Calculated properties

Within HSE06 ΔSCF on r2SCAN geometries, the N-vacancy pair (N_P–V_P) in zinc-blende indium phosphide in F-43m, No. 216 (charge +3, atom: P with 4 In at 2.53 to 2.61 Å, 4.1 Å from the defect) (remark: such values missed their lab check, which had only other elements; one k-point can split like atoms by about 0.3 eV) is found to have a P 2p core-electron binding energy shift (ΔCEBE) relative to the pristine lattice of 0.84 eV.
The Mo-P pair (Mo_W–P_Se) in 2H-tungsten diselenide (2H polytype, at the measured lattice, charge -1, atom: P with 2 W at 2.43 Å and 1 Mo at 2.44 Å, part of the defect) was studied in r2SCAN ΔSCF (remark: such values missed their lab check, which had only other elements), where its P 2p binding energy minus that of phosphorus substituting for selenium in charge state -1 equals 0.01 eV, its initial-state P 2p binding-energy shift with respect to the P_Se defect with charge -1 equals 0.05 eV and its core-hole screening contribution to the P 2p binding-energy shift with respect to substitutional P_Se with charge -1 equals -0.04 eV.
Within HSE06 ΔSCF on r2SCAN geometries, the Ag-P pair (Ag_Cd–P_Te) in zinc-blende cadmium telluride in F-43m, No. 216 (charge +2, atom: P with 1 Ag at 2.33 Å and 2 Te at 2.58 Å, part of the defect) (remark: such values missed their lab check, which had only other elements) is found to have a P 2p binding energy minus that of phosphorus substituting for tellurium in charge state -1 of 2.36 eV.
The Zn-vacancy pair (Zn_Ga–V_P) in 3C-gallium phosphide (charge +2, atom: P with 1 Zn at 2.29 Å and 3 Ga at 2.34 to 2.37 Å, 2.3 Å from the defect) was studied in HSE06 ΔSCF on r2SCAN geometries (remark: such values missed their lab check, which had only other elements; one k-point can split like atoms by about 0.3 eV), where its P 2p core-electron binding energy shift (ΔCEBE) relative to the pristine lattice equals 0.25 eV.
Within HSE06 ΔSCF on r2SCAN geometries, the Be-P pair (Be_Ga–P_N) in wurtzite gallium nitride (charge -1, atom: P with 1 Be at 2.08 Å and 3 Ga at 2.20 to 2.21 Å, part of the defect) (remark: such values missed their lab check, which had only other elements) is found to have a P 2p binding energy minus that of phosphorus substituting for gallium in charge state +2 of -7.13 eV.